Computed values

Within PET-OMat-S (machine-learned potential), MnRh5Cu2 (I4/mmm, #139) is found to have an elastic constant C44 of 134.5 GPa, a ν_VRH of 0.271, a longitudinal wave velocity of the polycrystalline aggregate of 5.205 km s⁻¹, a polycrystalline shear wave velocity of 2.919 km s⁻¹ and an elastic Debye temperature θD of 407.6 K.

TeSe2 (R-3m, #166) was studied in SevenNet-l3i5+D3(BJ) (machine-learned potential) (remark: doubtful: it relaxed to a cell whose proportions differ from the given one's by over 8%), where its V/N equals 26 Å³/atom.

TaW5Mo4 (P4/mmm, #123) (+3% biaxial strain parallel to (001)) was studied in PET-OMAD-S (machine-learned potential), where its energy relative to the unstrained structure equals 36.99 meV per atom and its average in-plane normal stress (+ tensile, − compressive) equals 12.32 GPa.

Within DFT-PBEsol, CaCrBr6 (R-3, #148) is found to have an elastic Debye temperature θD of 180.2 K.

Within DFT (LDA), Ta2NbRu3 (P4/mmm) is found to have a density of states within about 0.2 eV of the Fermi energy of 0.724 states/eV per atom.

Within DFT-r2SCAN, CaRuFeP2 (I-4m2, #119) is found to have a V/N of 15 Å³/atom.

TaMoCN (P3m1) (P3m1 order with 6% unlike pairs) was studied in DFT-r2SCAN, where its D_calc equals 11.73 g/cm³, its mean NN distance equals 2.201 Å, its lattice parameter a equals 2.939 Å and its unit cell dimension c equals 22.92 Å.

Within DFT-PBEsol, Cd2Pb (Fm-3m) (remark: without LO-TO splitting) is found to have a highest optical phonon frequency at Γ of 94 1/cm.

Within DFT-HSE06, Mg7Se5Te2 (R3m, #160) (+1% strain applied along the [11-20] axis) is found to have a calculated minimum direct band gap of 2.412 eV.

Within DFT-HSE06, MgHf5 (P-62m, #189) is found to have a density of states within about 0.2 eV of the Fermi energy of 0.524 states/eV per atom.

Within DFT-PBEsol, K2LiMnH6 (P-3m1, #164) is found to have a V/N of 13 Å³/atom.

Within DFT-r2SCAN, PdNi2Zn (P4/mmm, #123) is found to have a density of states within about 0.2 eV of the Fermi energy of 0.680 states/eV per atom, a mean Fermi speed of 3.772 10⁵ m/s, a spin polarisation of the electronic states near the Fermi level of -63.23 % and a highest spin magnetic moment among all atomic sites of 0.646 μ_B.